Simulation summary

## V_N–H pair near the Si<sub>3</sub>N<sub>4</sub>/GaN heterointerface on the polar faces, 1.5 Å into amorphous Si<sub>3</sub>N<sub>4</sub> from interface 1 (Ga face, (0001), of GaN)
HSE results
remark: one site in one model; a metastable level; the glass itself may hold the carrier; the passivant doesn't stay bonded at the defect; the defect moves or rebonds away from this site; this method missed its lab check
(+1/0) charge transition level above the VBM of GaN: 0.91 eV

## gaseous Fe(O2CH)2, name: bis(formato)iron
G0W0@ωB97X-D3(BJ)//ωB97X-D3(BJ) results
remark: not checked against measurements
electron binding energy of occupied level 19, numbered downward from the highest with degenerate levels taken together: 20.8 eV
electron binding energy of occupied level 20, numbered downward from the highest with degenerate levels taken together: 30.9 eV
electron binding energy of occupied level 21, numbered downward from the highest with degenerate levels taken together: 34.0 eV

## Si<sub>3</sub>H<sub>8</sub>(ads) → SiH<sub>3</sub>SiH<sub>2</sub>SiH<sub>2</sub>(ads) + H(ads) on iPr-amd-precovered (1.3 nm⁻²) Co/Si-terminated CoSi(100), 1.56 nm² cell, iPr-amd: N,N'-diisopropylacetamidinate
harmonic transition-state theory on rev-vdW-DF2 results
remark: this method missed its lab check on clean surfaces' barriers; an adsorbate has partly split; an adsorbed state may be short-lived; it may split as it lands; no saddle, as the path falls straight to the products
log10 of the forward rate constant in s⁻¹ at 200 °C: 10.9
log10 of the forward rate constant in s⁻¹ at 300 °C: 11.3
log10 of the forward rate constant in s⁻¹ at 400 °C: 11.5

## In-Ga-Zn oxide (amorphous, 2:1:1 metal atomic ratio), O atom (bonded to 2 Ga and 2 Zn; 2.83 Å from the defect) at an O vacancy with one H 2.1 Å away (charge -1; as H on metal; the missing O was bonded to 2 Ga and 1 Zn; the metals nearest to the vacant site are Ga at 1.6 Å, Zn at 1.9 Å, Ga at 1.9 Å, Ga at 2.7 Å and Zn at 3.4 Å)
r²SCAN results
remark: not checked against measurements; a learned potential made the glass; it may ionize in a larger cell; metals trap two of the electrons, and in HSE06 such forms are almost never as stable as charge +1; without the cell's charged background, about 0.2 eV higher per unit of positive charge; with the core hole its sign may differ
O 1s binding energy shift in the initial-state approximation, relative to the O mean in the pristine film: 0.64 eV
O 1s binding energy shift in the initial-state approximation, relative to the same atom without the defect: 0.23 eV

## cubic TiC [Fm-3m, cubic], vacancy-mediated migration of osmium, at a Ti lattice site with a paired Ti vacancy, rich limits bounded by the pure elements or by spontaneously forming vacancies, no competing compounds included
RPBE on r2SCAN geometries results
remark: the same calculation in r2SCAN missed its lab check; a lower path may be missing; diffusion in real samples may be far faster
activation energy for diffusion including vacancy formation in the titanium-rich limit: 9.29 eV
activation energy for diffusion including vacancy formation in the carbon-rich limit: 8.79 eV

## bare Mo(110), Al atom (bonded to C, and to 3 Mo of the surface) of intact adsorbed AlHMe2, coverage 0.89 per nm²
r2SCAN on r2SCAN+rVV10 geometries results
remark: partly dissociated, with a bond stretched by over 18%; at best metastable, as a reacted form is lower
Bader effective charge of aluminum in the ground state: 1.69 e
Bader charge of Al with the core hole (hole charge included): 0.93 e
Bader electron gain ΔN of the adsorbate in response to core ionization (overestimates the transferred charge): 1.51

## gaseous Ni(EtCp)H, name: (ethylcyclopentadienyl)hydridonickel
CCSD(T)//ωB97X-D3(BJ) results
remark: not checked against measurements; spin-contaminated
IP_ad: 7.46 eV

## amorphous gallium zinc oxide with an atomic Ga:Zn ratio of 1:5, O atom (bonded to 1 Ga and 2 Zn; 2.79 Å from the defect) at an O vacancy (charge +2; the missing O was bonded to 1 Ga and 3 Zn; nearest metals Zn at 2.3 Å, Zn at 2.4 Å, Zn at 2.5 Å, Ga at 3.1 Å and Zn at 3.4 Å)
HSE06 on r2SCAN geometries results
remark: such values missed their lab check; a learned potential made the glass; includes a lasting rearrangement of the glass
nuclear quadrupole coupling constant C_Q of ¹⁷O: 6.02 MHz

## Si(100)-(2×1):H,OH (one of each per dimer, OH at the same end of every dimer in a row), band of the antisymmetric Mo-O stretch of O bonded to Mo (one mode per cell) at the reacting site after the step O-H* + O-MoO2Cl* → (O)2MoO2* + HCl (earlier: MoO2Cl2 binds at O-H and loses Cl as HCl), A<sub>cell</sub> = 1.2 nm²
r2SCAN+rVV10 results
remark: the product may have lower forms
d<sub>avg</sub> of the bonds involved in the stretching mode: 1.699 angstrom
longitudinal interatomic force constant (Cartesian IFC) of the bond: 45.9 eV/Å²

## hydroxyl-covered monoclinic HfO<sub>2</sub>(-111) with OH densities of 2.3 nm⁻² (terminal) and 2.3 nm⁻² (bridging), C atom (in C12H30N4W; bonded to 3 H and C; 2.4 Å above the adsorbate-free surface's top heavy atom; one of 3 alike) of reacted W(NtBu)2(NMe2)2 (turned into C12H31N4OW (with OH from the slab, on Hf and O)), adsorbed at an areal density of 0.57/nm²
r2SCAN ΔSCF on r2SCAN+rVV10 geometries results
remark: its lab check passed, but had no case like this; other products may be lower
C 1s binding energy (referenced to the vacuum level of the adsorbate-free surface, calibrated to one measured line): 289.30 eV

## solid Ca(C12H26O6)(hfac)2 (C12H26O6 has SMILES COCCOCCOCCOCCOCCOC), molecular crystal, sp. gr. C2/c, Z(primitive) = 4, assumed isotypic with the Ba analogue
r2SCAN-D4//rev-vdW-DF2 results
remark: the same calculation in rev-vdW-DF2 missed its lab check on differences between like compounds
static-lattice sublimation energy: 130.1 kJ/mol
heat of sublimation at 298 K (approximated as static energy − 2RT): 125.1 kJ/mol
static sublimation energy (D4 dispersion term only): 91.3 kJ/mol

## gas-phase protolysis Nb(N(CH<sub>3</sub>)<sub>2</sub>)5 + H<sub>2</sub>O<sub>2</sub> → Nb(N(CH<sub>3</sub>)<sub>2</sub>)4(OOH) + HN(CH<sub>3</sub>)<sub>2</sub>
transition-state theory with Eckart tunneling on r2SCAN-D4//ωB97X-D3(BJ) results
remark: the same calculation in ωB97M-V missed its lab check on rates; part of the path wasn't followed, so the barrier may be higher; overstated, as the saddle lies below the reactants
base-10 logarithm of the limiting high-pressure rate constant k<sub>∞</sub> in cm³ molecule⁻¹ s⁻¹ at 100 °C: -10.0
base-10 logarithm of the limiting high-pressure rate constant k<sub>∞</sub> in cm³ molecule⁻¹ s⁻¹ at 200 °C: -11.0
base-10 logarithm of the limiting high-pressure rate constant k<sub>∞</sub> in cm³ molecule⁻¹ s⁻¹ at 300 °C: -11.7
base-10 logarithm of the limiting high-pressure rate constant k<sub>∞</sub> in cm³ molecule⁻¹ s⁻¹ at 400 °C: -12.2

## reaction of TaH(CH<sub>3</sub>)<sub>3</sub>Cl with H<sub>2</sub> to form TaH<sub>2</sub>(CH<sub>3</sub>)<sub>3</sub> and HCl in the gas phase
collision-limit rate theory on ωB97M-V//ωB97X-D3(BJ) results
remark: this method missed its lab check on rates; no saddle was found, and the real rate may be far lower
log10 rate constant (upper bound, cm3 molecule-1 s-1, 100 °C, high-P limit): -30.3
log10 rate constant (upper bound, cm3 molecule-1 s-1, 200 °C, high-P limit): -25.4
log10 rate constant (upper bound, cm3 molecule-1 s-1, 300 °C, high-P limit): -22.3
log10 rate constant (upper bound, cm3 molecule-1 s-1, 400 °C, high-P limit): -20.1

## the reactant complex of the gas-phase protolysis BBr2NH2 + NH3 → BBr(NH2)2 + HBr, singlet
ωB97M-V//ωB97X-D3(BJ) results
remark: not checked against measurements
H − H(separated reactants) at 298 K: -44.4 kJ/mol

## conversion of [TaO(OH)<sub>3</sub>(H<sub>2</sub>O)<sub>2</sub>] to [Ta(C<sub>5</sub>H<sub>9</sub>NO<sub>2</sub>)(OH)<sub>5</sub>] in water with uptake of C<sub>5</sub>H<sub>9</sub>NO<sub>2</sub> and release of H<sub>2</sub>O, ligand, in any protonation state: L-prolinate
ωB97M-V/SMD//B3LYP-D4 with 12 explicit outer waters results
remark: not checked against measurements, and ωB97M-V/SMD's mean absolute error on binding constants is 2.5 log units
log_10 K (25 °C): 0.2
standard Gibbs free energy of reaction at 25 °C: -1.4 kJ/mol

## (001)-oriented polar orthorhombic ZrO<sub>2</sub> film (space group Pca2_1) between two short-circuited IrAl(110) electrodes, 8 cation planes thick, CsCl-type IrAl strained to fit the film, abrupt single-domain model, polarization counted from cubic fluorite, polarized from bottom to top, with one O moved from the film's outermost layer into the electrode at the top interface, one per 80 Å², neutral cell, planes counted from the interface that the polarization points away from
r2SCAN+rVV10 results
remark: not checked against measurements
average Bader charge of the cations in cation plane 1: 2.54 e
average Bader charge of the cations in cation plane 2: 2.68 e
average Bader charge of the cations in cation plane 3: 2.68 e
average Bader charge of the cations in cation plane 4: 2.68 e
average Bader charge of the cations in cation plane 5: 2.68 e
average Bader charge of the cations in cation plane 6: 2.68 e

## CuAu-ordered GaAlAs2 [P-4m2], Sr on Al's site, an ordered alloy
DD-RSH-CAM results
remark: a lower state may be missing; a further charge may be stable; this method missed its lab check
lowest stable charge state q: -1 e

## the aqueous cleavage of the Si-N bond of Si(OSiH3)3-NHSiH3 (a cluster model of silicon oxynitride) by HF2⁻ with NH4⁺, 3 further explicit waters, etchant at 1 mol/L, its parts already together, associative path
r2SCAN-D4/SMD//B3LYP-D4 results
remark: this method missed its lab check
relative Gibbs energy of the pre-reactive complex (25 °C, separated reactants as zero): 29.0 kJ/mol
G<sub>rel</sub> of the Si–F bond-forming, H-transfer transition state TS1 (25 °C, zero at separated reactants): 45.6 kJ/mol
relative Gibbs energy of intermediate 1 (adduct, 25 °C, separated reactants = 0): 27.5 kJ/mol
Gibbs free energy of the second transition state (H transfer) relative to the separated reactants at 25 °C: 36.8 kJ/mol
free energy of intermediate 2 (an adduct) with respect to the isolated reactants at 25 °C: 4.4 kJ/mol
G<sub>rel</sub> of the 3rd TS (Si-N bond-breaking step, T = 25 °C, zero at isolated reactants): 23.1 kJ/mol

## clean GaAs(001)-c(4×4)α, reaction AsH2C(CH3)3(g) → AsHC(CH3)3* + H* (dissociative adsorption; AsHC(CH3)3 goes to the Ga atom and H to the As atom) at the two atoms of one dimer (bare Ga and bare As), the dimer is the middle one of its block, 1.28 nm² cell
r2SCAN+rVV10 results
remark: this method missed its lab check on barriers
barrier height referenced to the adsorbed state: 1.27 eV
E<sub>TS</sub> relative to separated reactants: 0.13 eV
E<sub>a</sub>,rev: 1.02 eV

## rutile TiO2 with 2 La for Ti and 2 interstitial Li in 8 formula units, lowest arrangement found, stress-free, space group P1, the ideal rutile cell's axes a ≤ b, single domain at 0 K and fixed strain
GGA-PBEsol results
remark: the same calculation in r2SCAN+rVV10 missed its lab check; the rutile cell is partly reconstructed; undoped rutile TiO2 comes out much too soft
large-signal permittivity along a over ±1 MV/cm: 23.0
dielectric polarisation induced along a by a 1 MV cm⁻¹ field in the lower-permittivity sense: 1.95 μC/cm²
ESD at 1 MV/cm along a (stiffer bias polarity): 0.97 J/cm³
dielectric polarisation induced along a by a 1 MV cm⁻¹ field in the higher-permittivity sense: 1.95 μC/cm²
capacitive energy density at an a-axis electric field of 1 MV/cm with the softer polarity: 0.98 J/cm³

## In-Ga-Zn oxide (amorphous, 1:3:6 metal atomic ratio), In atom (with a share of the trapped electrons; neighbours O at 2.18, 2.19, 2.22 and 2.41 Å; nearest metal Zn at 2.59 Å; 2.67 Å from the defect) at interstitial H (charge -1; as a hydroxyl; nearest metals Zn at 2.4 Å, Zn at 2.4 Å, Ga at 2.6 Å, In at 2.7 Å and Ga at 3.0 Å)
r²SCAN results
remark: a learned potential made the glass; metals trap two of the electrons, and in HSE06 such forms are almost never as stable as charge +1; includes a lasting rearrangement of the glass
n<sub>s</sub>(defect) − n<sub>s</sub>(no defect) within the same atom's sphere: 0.15

## amorphous indium zinc oxide with an atomic In:Zn ratio of 2:1, O atom (bonded to 4 In; 3.95 Å from the defect) at interstitial H (charge +1; as a hydroxyl; nearest metals In at 2.6 Å, Zn at 2.6 Å, In at 2.7 Å, In at 2.7 Å and In at 3.0 Å)
LAK on r2SCAN geometries results
remark: such values missed their lab check; a learned potential made the glass; includes a lasting rearrangement of the glass
nuclear quadrupole coupling constant C_Q of ¹⁷O: 2.44 MHz

## rutile (TiO<sub>2</sub>), molybdenum atom occupying a titanium lattice site (Mo<sub>Ti</sub>), charge 0, spin 1, about C2h symmetry, nucleus: Ti with 6 O at 1.93 to 1.98 Å, 3.58 Å from the atom with the most spin, mean of 2 alike
HSE results
remark: hardly checked against measurements for such a metal
smallest-magnitude principal value of the ⁴⁷Ti hyperfine tensor: -0.68 MHz
intermediate-magnitude principal value of the ⁴⁷Ti hyperfine tensor: -1.05 MHz
⁴⁷Ti principal hyperfine coupling constant (largest in magnitude): -1.71 MHz
core-polarization contribution to the ⁴⁷Ti isotropic hyperfine coupling: 0.74 MHz

## ferroelectric Pca21-phase ZrO<sub>2</sub> with uncompensated V_O (1.56% of O sites), clamping: polar-phase (111) plane at -2% biaxial strain, orientation: lowest in energy for this phase, cell: Zr<sub>32</sub>O<sub>63</sub>
LDA results
remark: not checked against measurements
pseudocubic lattice parameter, shortest axis: 4.982 angstrom
pseudocubic lattice parameter b<sub>pc</sub>, with a<sub>pc</sub> ≤ b<sub>pc</sub> ≤ c<sub>pc</sub>: 4.986 angstrom
long-axis lattice parameter of the pseudocubic cell: 5.165 angstrom